Simulation summary

We ran DFT (PBEsol) on neutral antisite Hg on the S sublattice (Hg_S) in mercury aluminum sulfide HgAl2S4 (space group I-4, no. 82) (vs. pure elements, 35 atoms/cell) and found that its E_form is 3.72 eV. We ran HSE06 hybrid DFT on a neutral Ti vacancy (V_Ti) in titanium chromium gallium sulfide Ti2Cr2GaS8 (space group Imm2, no. 44) (vs. pure elements, 26 atoms/cell) (remark: doubtful: it includes the strain energy of another functional's geometry) and found that its E_form is 6.69 eV. When a neutral Ca vacancy (V_Ca) (next to 3 Au and 4 Pt) in Ca2PtAu intermetallic (space group Amm2, no. 38) (vs. pure elements, 24 atoms/cell) is calculated with GAM (remark: doubtful: it includes the strain energy of another functional's geometry), the E_form is 1.97 eV. We ran PET-OMat-S (machine-learned potential) on a neutral Ge vacancy (V_Ge) (site 3 of 6) in ordered Ge0.6Si0.4 (space group Imm2, no. 44) (supercell size: 30 atoms, chemical potential limit: Ge-rich) and found that its E_form is 2.90 eV. When neutral antisite Si on the Sb sublattice (Si_Sb) (site 1 of 2) in La8SiSb5 (space group I-4, no. 82) (vs. pure elements, 28 atoms/cell) is calculated with MACE-MPA-0 (machine-learned potential), the E_form is 1.16 eV. When a neutral Si interstitial (Si_i) in Hf4SiN3 (space group P6_3/mmc, no. 194) (vs. pure elements, 48 atoms/cell) is calculated with DFT-LDA (remark: doubtful: it includes the strain energy of another functional's geometry), the E_form is 0.60 eV. We ran r2SCAN meta-GGA on a neutral H interstitial (H_i) in ZrTa2 intermetallic (space group Fd-3m, no. 227) (supercell size: 24 atoms, chemical potential limit: Ta-rich) and found that its E_form is -1.10 eV. We ran optB88-vdW on a neutral N vacancy (V_N) (site 1 of 5) in ordered Ga0.4Al0.6N (space group R3m, no. 160) (vs. pure elements, 40 atoms/cell) (remark: doubtful: it includes the strain energy of another functional's geometry) and found that its E_form is 3.83 eV.